According to r2SCAN+U, monoclinic Na2Ni3(PO4)2(OH)2 [C2/m, no. 12] has a Néel temperature of 20 K, a mean-field estimate of the ordering temperature of 42 K, a Curie-Weiss temperature θ_CW of 18 K, a magnon band width of 20 meV and a max. magnon speed of 2.4 km s⁻¹. Measurements on it find a Néel temperature of 33.4 K.